tetragonal Zr4PtAl (I422), (103) face
functional: r2SCAN
surface energy: 1.89 J/m2

monoclinic CuPdTe4 (P2/m), (10-2) face
functional: r2SCAN
remark: perhaps lowered by a distortion
surface energy: 0.26 J/m2

monoclinic In8SnSi7O28 (Cm), (111) face
functional: r2SCAN
surface energy: 1.06 J/m2

K2TeS3 (P-3), (11-20) surface
functional: r2SCAN+rVV10
surface energy: 0.35 J/m2

monoclinic K2TeBr2Cl4 (P2_1/c), (011) face
functional: r2SCAN+rVV10
surface energy: 0.16 J/m2

tetragonal Ba2MgF6 (I4/mmm), (102) face
functional: r2SCAN
remark: perhaps lowered by a distortion
surface energy: 0.63 J/m2

monoclinic Sc7In8TiSe16 (C2/m), (13-1) face
functional: r2SCAN
surface energy: 0.38 J/m2

orthorhombic Sb2Se3, (201) face
functional: r2SCAN+rVV10
surface energy: 0.27 J/m2

trigonal ZrSnSe4 (P-3m1), (10-14) face
functional: r2SCAN+rVV10
surface energy: 0.49 J/m2

triclinic Tl2SiSe3 (P-1), (1-10) face
functional: r2SCAN
surface energy: 0.12 J/m2

monoclinic BaAu2Bi2 (P2_1/m), (110) face
functional: r2SCAN
surface energy: 0.48 J/m2

cubic SrNb31N32 (Pm-3m), (100) face
functional: r2SCAN
surface energy: 0.87 J/m2

GaAlTe3 (Cc), (110) surface
functional: r2SCAN
remark: may be polar
surface energy: 0.42 J/m2

triclinic Ag16Sn7RuTe8S16 (P1), (01-1) face
functional: r2SCAN+rVV10
surface energy: 0.40 J/m2

monoclinic Y3SnSe2 (C2/m), (131) face
functional: r2SCAN
surface energy: 0.58 J/m2

tetragonal Mg5Ag3 (I4/mcm), (101) face
functional: r2SCAN
surface energy: 0.93 J/m2